Calculated properties

compound, space group, method, remark, ΔH_mix relative to TaSn3S5Se3 (Pm) and TaSn3S5Te3 (Pm) [meV atom⁻¹]
TaSn3S5Te2Se, "Pm, #6", HSE, doubtful: it includes the strain energy of another functional's geometry, 4.320